DFT results

Ta20C19 (C2/m, monoclinic) by DFT (r2SCAN) -> elastic shear modulus 215 GPa, Young's modulus 529 GPa
TaOsB (Pnma, orthorhombic) by DFT (r2SCAN) -> elastic shear modulus 153 GPa, Young's modulus 394 GPa
Cu24Al7Te (Pm-3m) by DFT (r2SCAN) -> elastic shear modulus 52 GPa, Young's modulus 138 GPa
La2CdAs4 (Pm, monoclinic) by DFT (r2SCAN) -> elastic shear modulus 40 GPa, Young's modulus 100 GPa
Al5AsP4 (Cmc21) by r²SCAN+rVV10 -> elastic shear modulus 48 GPa, Young's modulus 122 GPa
PoO(TeO3) (C2/c, monoclinic) by r²SCAN+rVV10 -> elastic shear modulus 33 GPa, Young's modulus 80 GPa
KNbN2 (P3_121, trigonal) by DFT (r2SCAN) -> elastic shear modulus 42 GPa, Young's modulus 107 GPa
barium fluorogermanate (R-3m, rhombohedral) by DFT (r2SCAN) -> elastic shear modulus 27 GPa, Young's modulus 71 GPa
Ca3MgTe4 (I4/mmm, tetragonal) by r²SCAN+rVV10 -> elastic shear modulus 28 GPa, Young's modulus 69 GPa
Li6ZnO4 (Cmcm, orthorhombic) by DFT (r2SCAN) -> elastic shear modulus 58 GPa, Young's modulus 143 GPa
Ba2AgTaO5 (Cmcm, orthorhombic) by DFT (r2SCAN) -> elastic shear modulus 39 GPa, Young's modulus 105 GPa
Ni4O3 (Pm-3m) by DFT (r2SCAN) -> elastic shear modulus 77 GPa, Young's modulus 204 GPa